Calculated properties

## monoclinic F₆LaY [No. 10]
PBE0 results
calculated E_g: 10.05 eV